Simulation summary

* monoclinic La1 Mn1 Nb1 O6 Sr1 (P2<sub>1</sub>): HSE06 theoretical minimum direct energy gap 3.33 eV, theoretical band gap including spin-orbit coupling 3.33 eV